Simulation summary

* O_i near the SiO2/Al0.25Ga0.75N interfaces (polar faces of Al0.25Ga0.75N), 0.4 Å into the amorphous SiO2 from interface 2, the N face, (000-1), of Al0.25Ga0.75N against SiO2, bonded to 1 N + 1 Si at charge +1, bonded to 1 Al + 1 Ga + 1 Si at charge -2: HSE (remark: one site in one model; includes a wider rearrangement of the stack; this method missed its lab check; includes rebonding) defect transition level above the valence band of Al0.25Ga0.75N for charge +1 → 0, without lattice relaxation after the transition 2.32 eV, E_rel (q: +1 → 0, after the vertical transition) 1.53 eV, configuration coordinate displacement ΔQ for the +1/0 transition 26.3 amu^½ Å